Simulation summary

| formula | space group | case | functional | remark | ionization energy [eV] |
|---|---|---|---|---|---|
| (11-20)-oriented Al2PAs surface | R3m | 5.9-Å-thick slab | r2SCAN | - | 5.67 |
| YScN2 | - | (100) film, about 8 Å thick ({110} on the underlying cubic axes) | PBE | - | 2.80 |
| titanium orthosilicate (TiSiO4) | Cmmm | (100) surface plane, 15.7-Å-thick slab | r2SCAN | - | 7.82 |
| (001)-oriented BeLiAs surface | P4/nmm | 6.1-Å-thick slab | PBEsol+D3(BJ) | - | 3.22 |
| Sr4As2O | I4/mmm | (100) surface, 4.9 Å film | PBE+D4 | - | 2.68 |
| GaTlSeTe | P3m1 | two-dimensional crystal, 2L | PBE+D3(BJ) | doubtful | 5.70 |
| (110)-oriented 3C-carborundum surface | - | film thickness: 6.1 Å, termination: H | PBE+D3(BJ) | - | 5.17 |
| (100)-oriented beta-GaAlO3 surface | - | 10.4-Å-thick slab | PBE | - | 6.88 |
| (010)-oriented NbTaO5 surface | Cm | 7.7-Å-thick slab | PBE0@PBE | - | 8.10 |
| alpha-plumbous oxide | - | two-dimensional crystal, 3L | rev-vdW-DF2 | - | 4.42 |
| (10-10)-oriented AlInS3 surface | R-3 | 3.7-Å-thick slab | PBE | - | 6.35 |
| germanium(II) telluride (GeTe) | - | two-dimensional crystal | PBE0@PBE | - | 4.77 |